Computed values

r²SCAN predicts that a neutral Hg-site vacancy in ordered Mg0.625Hg0.375 (P63/mcm, No. 193) (32-atom supercell) has a mean outward displacement of first-shell atoms from the defect site of -0.028 Å and a greatest distance moved by any host atom of 0.133 Å.

GGA-PBEsol gives a neutral Sn-on-S antisite in PbSnSSe (R3m) (28-atom cell) a mean outward displacement of first-shell atoms from the defect site of 0.072 Å and a greatest distance moved by any host atom of 0.097 Å.

rev-vdW-DF2 predicts that a neutral S-site vacancy (next to 3 Sn) in SnPtS2Se2 (P3m1, No. 156) (24-atom supercell) has a mean outward displacement of first-shell atoms from the defect site of 0.023 Å and a greatest distance moved by any host atom of 0.603 Å.

GGA-PBE gives a neutral Se vacancy in HgZnSSe (R3m) (28-atom cell) a mean outward displacement of first-shell atoms from the defect site of -0.180 Å and a greatest distance moved by any host atom of 2.149 Å.